Computed values

Hf₃TaS₃Se₅ in Pm by PBE+D3(BJ) -> volume 22.4 Å³ per atom